crystal & space group & system & theory & remark & result \\
\hline
a shorted capacitor of wurtzite Al0.67Sc0.33N (0001) between Al(111) electrodes & - & 8 cation planes thick, ordered alloy with zigzag chains of the rarer cation, fcc Al strained to fit the film, abrupt single-domain model, planes counted from the interface that the polarization points away from & r2SCAN+rVV10 & not checked against measurements; an electrode reconstructed & average cation Bader charge in cation layer 7 2.23 e; average cation Bader charge in cation layer 8 2.06 e \\
isolated neutral Xe–Tl atom pair & - & lowest electronic state found, unrestricted calculation & scalar-relativistic r2SCAN & - & N$_α$ − N$_β$ at R = 1.5 Å 1; N$_α$ − N$_β$ at R = 1.6 Å 1; N$_α$ − N$_β$ at R = 1.8 Å 1; N$_α$ − N$_β$ at R = 2 Å 1; N$_α$ − N$_β$ at R = 2.2 Å 1; N$_α$ − N$_β$ at R = 2.4 Å 1 \\
the gas-phase dissociative electron attachment e⁻ + NEt3 → NEt2⁻ + C2H5 & - & parent molecule: triethylamine & B2GP-PLYP-D3(BJ)//ωB97X-D3(BJ) & not checked against measurements & thermochemical threshold E$_{th}$(0 K) 2.38 eV \\
Cl in place of one Ni atom in the top plane of the ferromagnetic Ni(111) surface & - & Cl displaced from the lattice site after relaxation & r2SCAN+rVV10 on rescaled rev-vdW-DF2 geometries & the same calculation in rev-vdW-DF2 missed its lab check on pure metals; metastable, as the impurity lies lower away from the site & energy to replace nickel with chlorine, using ferromagnetic solid nickel and gas-phase HCl minus ½ H$_2$ as reservoirs -0.47 eV; ΔE$_{seg}$ (this site minus the equivalent site at 4.0 Å depth) -3.68 eV \\
isolated neutral Sc–As atom pair & - & lowest electronic state found, relative to the separated-atom limit & scalar-relativistic LDA & not checked against measurements & V(r = 0.25 Å) 7572.0 eV; V(r = 0.3 Å) 4913.3 eV; V(r = 0.35 Å) 3375.1 eV; V(r = 0.4 Å) 2417.2 eV; V(r = 0.45 Å) 1713.6 eV; V(r = 0.5 Å) 1222.1 eV \\
amorphous In-Ga-Zn oxide (In:Ga:Zn = 3:1:2) & - & O vacancy (charge +1) & LAK on r2SCAN geometries & not checked against measurements; a learned potential made the glass; such forms are almost never the stable ones; most sites may ionize in a larger cell; some sites aren't minima in HSE06 & SD of the complete ESR hyperfine pattern from In, Ga and H (17-site average) 232.8 mT; standard deviation σ of the entire electron paramagnetic resonance spectrum due to indium, gallium and hydrogen hyperfine splittings, smallest of 17 sites 22.7 mT; square root of the second central moment of the full In, Ga and H EPR hyperfine pattern, maximum over 17 sites 609.4 mT; SD (1σ) of the rms width of the whole EPR hyperfine pattern (In, Ga and H nuclei, 17 sites) 172.8 mT \\
CH3CHCH2 adsorbed on Co/Si-terminated CoSi2(110) & - & - & RPBE//rev-vdW-DF2 & the same calculation in rev-vdW-DF2 missed its lab check on binding energies & ΔG$_{ads}$ (harmonic approximation, 200 °C, 10 Pa) 0.75 eV; ΔG$_{ads}$ (harmonic approximation, 300 °C, 10 Pa) 1.02 eV; ΔG$_{ads}$ (harmonic approximation, 400 °C, 10 Pa) 1.30 eV \\
amorphous In-Ga-Zn-O (In:Ga:Zn = 5:1:6) & - & In atom (with a share of the trapped electrons; neighbours O at 2.15, 2.19, 2.30 and 2.46 Å; nearest metal Zn at 2.64 Å; 4.89 Å from the defect) at interstitial H (charge -1; as a hydroxyl; nearest metals Zn at 2.1 Å, In at 2.4 Å, Zn at 2.5 Å, Zn at 2.6 Å and Zn at 2.9 Å) & HSE06 on r2SCAN geometries & such values missed their lab check, which had only other elements; a learned potential made the glass; the structure isn't a minimum in HSE06; it may ionize in a larger cell; metals trap two of the electrons, and in HSE06 such forms are almost never as stable as charge +1; includes a lasting rearrangement of the glass & C_Q (e²qQ/h) of ¹¹⁵In -308 MHz; EFG tensor asymmetry 0.28 \\
isolated neutral Sc–Mn atom pair & - & most stable electronic state found & scalar-relativistic r2SCAN & - & energy of the next electron configuration found above the lowest at 0.2 Å separation 0.08 eV; energy of the next electron configuration found above the lowest at 0.25 Å separation 0.42 eV; energy of the next electron configuration found above the lowest at 0.4 Å separation 0.79 eV; energy of the next electron configuration found above the lowest at 0.45 Å separation 0.32 eV; energy of the next electron configuration found above the lowest at 0.5 Å separation 0.06 eV; energy of the next electron configuration found above the lowest at 0.7 Å separation 0.90 eV \\
alpha-Al$_2$O$_3$ & R$\bar{3}$c, rhombohedral & Al-site Ru, M$_{tot}$ = 3 μ_B at q = +2, M$_{tot}$ = 2 μ_B at q = +1 & HSE & such values missed their lab check & ΔE$_{rel}$ at q = +2, initial geometry q = +1 0.99 eV; Huang–Rhys factor for lattice relaxation after the charge-state change +1 → +2, evaluated in charge state +2 11; effective vibrational energy ħΩ of the charge +2 state along the +2/+1 configuration coordinate 77 meV; ΔE$_{rel}$ at q = +1, initial geometry q = +2 1.02 eV; Huang–Rhys factor for lattice relaxation after the charge-state change +2 → +1, evaluated in charge state +1 12; effective vibrational energy ħΩ of the charge +1 state along the +2/+1 configuration coordinate 78 meV \\
individual W atom on an uncovered RuO$_2$(110) substrate & - & adsorbate–surface reactions permitted & r2SCAN+rVV10 & this method missed its lab check; it reacts with the surface, and a lower structure may well be missing; the slab's magnetism may be an artefact & adatom binding energy E$_b$, free-atom reference (positive = bound) 9.85 eV \\
amorphous InGaZnO4 (cooled at 3 K/ps) & - & O atom (bonded to 1 In and 3 Zn; 2.85 Å from the defect) at an O vacancy holding two H (charge 0; as two H on metals; the missing O was bonded to 1 In, 1 Ga and 1 Zn; nearest metals Zn at 2.1 Å, In at 2.1 Å, Zn at 2.7 Å, Ga at 3.0 Å and Ga at 3.1 Å) & HSE06 on r2SCAN geometries & such values missed their lab check; a learned potential made the glass & ¹⁷O C_Q -2.06 MHz \\